Compound  Theory  Remark  Index of refraction at 1550 nm
amorphous Sb25Ge19Se56  r2SCAN with HSE06's shift  a learned potential made the glass  3.247